Computed values

Q: What does r²SCAN give for an O atom (neighbours Zn at 1.98 Å (which has 4 O), In at 2.11 Å (6 O), In at 2.14 Å (3 O), Zn at 2.22 Å (4 O); 3.5 Å from the defect) at an O vacancy holding one H (charge 0; as H on metal; the missing O was bonded to 1 In and 3 Zn; nearest metals In at 1.6 Å, Zn at 2.2 Å, Zn at 2.3 Å, Zn at 3.0 Å and In at 3.2 Å) in InGaZnO4 in the amorphous state (remark: a learned potential made the glass; it may ionize in a larger cell; this form is never the stable one in HSE06)?
A: The net s spin on the atom (in its PAW sphere) is 0.007 electrons and the net p spin on the atom (in its PAW sphere) is 0.037 electrons.